Within r2SCAN+rVV10 with HSE06 band edges, cubic InP(110) deposited on rock-salt LiF(100) is found to have a valence offset (film less substrate) of 4.70 eV and a conduction offset (film less substrate) of -5.77 eV.
Within r2SCAN+rVV10, bcc Na(100) on top of cubic PbSe(100) (remark: this method failed a lab check: work of separation) is found to have a work of separation of 0.576 J/m².
Within r2SCAN+rVV10, hexagonal BN(0001) on top of rhombohedral YOF(0001) is found to have a work of separation of 0.313 J/m², a shortest distance across of 2.84 Å and an interface dipole of -0.169 eV.
Within r2SCAN+rVV10, rhombohedral Ni3S2(10-11) on top of Heusler Co2FeGa(100) is found to have a work of separation of 3.10 J/m², a shortest distance across of 2.14 Å and a contact potential of 0.441 eV.
Within r2SCAN+rVV10 with HSE06 band edges, Fm-3m CaSe(100) on P63/mmc MoTe2(0001) is found to have a valence offset (film less substrate) of -0.166 eV and a conduction offset (film less substrate) of 1.47 eV.
orthorhombic SnGa2MgN4 (Pmn21) was studied in r2SCAN+rVV10, where its shear modulus equals 84 GPa and its Young's modulus equals 216 GPa.
Within HSE06 + spin-orbit coupling, In0.25Ga0.75As/In0.0625Al0.8125Ga0.125As on InP(001) is found to have an electron barrier from the first layer into the second of 0.649 eV, a hole barrier from the first layer into the second of 0.391 eV, a theoretical first layer's gap of 0.609 eV and a theoretical second layer's gap of 1.65 eV.
R-3m Sb(0001) on Fm-3m AcH2(111) was studied in r2SCAN+rVV10, where its work of separation equals 1.16 J/m², its shortest distance across equals 3.46 Å and its contact potential equals 1.70 eV.
Within r2SCAN+rVV10 with HSE06 band edges, tetragonal Mo3B2(100) on orthorhombic ThS2(001), fit 2 (remark: this method failed a lab check: a barrier's change between two metals on one substrate) is found to have an electron barrier of -0.115 eV and a hole barrier of 1.76 eV.
Within r2SCAN+rVV10, R-3m LiCoO2(10-14) on P4mm BaTiO3(110), fit 2 is found to have a work of separation of 1.13 J/m², a shortest distance across of 1.91 Å and an interface dipole of 0.697 eV.
Within r2SCAN+rVV10, I4/mmm VNi3(112) on Fm-3m PbSe(111) is found to have a shortest distance across of 2.32 Å and an interface dipole of 1.87 eV.
Within r2SCAN+rVV10 with HSE06 band edges, tetragonal MgF2(101) deposited on hexagonal MoS2(0001) is found to have a valence offset (film less substrate) of -4.59 eV and a conduction offset (film less substrate) of 3.59 eV.
Fm-3m Li2O(111) on F-43m BP(111)B was studied in r2SCAN+rVV10, where its work of separation equals 1.52 J/m², its shortest distance across equals 1.34 Å and its interface dipole equals -3.42 eV.
β-In0.25Ga1.75O3/β-Ga2O3 on β-Al0.25Ga1.75O3(010) was studied in a dielectric-dependent hybrid + spin-orbit coupling (remark: this method failed a lab check: barrier for holes), where its hole barrier from the first layer into the second equals -0.0127 eV.
Within r2SCAN+rVV10, cubic ScAs(100) on top of orthorhombic TiP2S6(100) (remark: this method failed a lab check: work of separation) is found to have a work of separation of 0.271 J/m².
P63/mmc TiSe(10-10) on Fm-3m Au(111) was studied in r2SCAN+rVV10, where its work of separation equals 1.14 J/m², its shortest distance across equals 2.61 Å and its contact potential equals -1.27 eV.
Within r2SCAN+rVV10, I4/mmm K2MgH4(001) on Ia-3 Lu2O3(110) is found to have a work of separation of 0.655 J/m², a shortest distance across of 2.21 Å and an interface dipole of -0.903 eV.
Within r2SCAN+rVV10, cubic RuSi(100) on top of tetragonal Ag2BaGeS4(001) is found to have a work of separation of 1.36 J/m², a shortest distance across of 2.33 Å and an interface dipole of 0.0141 eV.
monoclinic Ge3AsP2 (C2/m) was studied in rev-vdW-DF2, where its volume equals 22.1 Å³/atom.
Cd0.6875Mg0.3125S/Zn0.5625Mg0.4375S0.75Se0.25 on ZnSe0.8125Te0.1875(110) was studied in HSE06 + spin-orbit coupling, where its electron barrier from the first layer into the second equals 0.477 eV, its hole barrier from the first layer into the second equals -0.150 eV, its theoretical first layer's gap equals 2.70 eV and its theoretical second layer's gap equals 3.03 eV.
Within r²SCAN, the (110) orthorhombic Sn2Mg5Ba surface (Immm) is found to have a surface energy of 0.65 J/m2.
Within r2SCAN+rVV10 with HSE06 band edges, tetragonal SrO2(001) deposited on tetragonal Ba2SnO4(001) is found to have a valence offset (film less substrate) of -0.805 eV and a conduction offset (film less substrate) of -0.522 eV.
Within r2SCAN+rVV10, α-Cr2O3(0001) on top of rhombohedral Ga2O3(0001) is found to have a work of separation of 3.44 J/m², a shortest distance across of 2.03 Å and an interface dipole of -0.200 eV.
Within r2SCAN+rVV10, fcc Al(111) on top of cubic SrPd2(111) is found to have a work of separation of 2.53 J/m², a shortest distance across of 2.48 Å and a contact potential of 1.14 eV.